DFT results

CoC₂N₂S₂, 2D sheet
functional: MACE-MPA-0 (machine-learned potential)
lowest optical phonon at the zone centre (negative if imaginary): 151.7 cm⁻¹

trigonal Cu₂GaAlO₄ [P3̄m1, no. 164]
functional: DFT (LDA)
lowest optical phonon at the zone centre (negative if imaginary): 67.19 cm⁻¹

tetragonal ordered Si₀.₅Ge₀.₂₅Sn₀.₂₅ [P4̄m2, no. 115], +2.4% biaxial strain parallel to (001), zero out-of-plane strain
functional: PET-OMat-S (machine-learned potential)
lowest optical phonon at the zone centre (negative if imaginary): 85.11 cm⁻¹

tetragonal InBi [P4/nmm, no. 129], uniaxially strained by +1.2% along [001]
functional: PET-OMat-S (machine-learned potential)
lowest optical phonon at the zone centre (negative if imaginary): 31.60 cm⁻¹

trigonal PbGeSi₆ [P3m1, no. 156]
functional: GFN1-xTB (tight binding)
lowest optical phonon at the zone centre (negative if imaginary): 34.94 cm⁻¹

CdI2-type SnSe₂, ε_biax = +1.5% in the (0001) plane
functional: SevenNet-0+D3(BJ) (machine-learned potential)
lowest optical phonon at the zone centre (negative if imaginary): 118.6 cm⁻¹

rutile SnO₂, ε_biax = +0.75% in the (110) plane
functional: DFT (LDA)
lowest optical phonon at the zone centre (negative if imaginary): 51.07 cm⁻¹

monoclinic ordered In₀.₂₅Al₀.₇₅N [Pm, no. 6]
functional: DFT-PBE
lowest optical phonon at the zone centre (negative if imaginary): 131.7 cm⁻¹
mean electronic relative permittivity: 5.291
long-wavelength refractive index (mean over directions): 2.300